Simulation summary

crystal; symmetry; functional; mean Bader charge on silver atoms [e]; mean Bader charge on zirconium atoms [e]; mean Bader charge on fluorine atoms [e]
tetragonal Ag2ZrF6; P42/mnm, tetragonal; r2SCAN; 0.83; 2.87; -0.76